Mn at the Σ5 (210)[001] symmetric tilt grain boundary in bcc Mo, one solute atom per 0.89 nm² | r²SCAN (remark: not checked against measurements; the fracture surfaces are metastable) | E_seg^FS (substitutional site in bulk Mo → as-cleaved surface site, negative = bound) -1.25 eV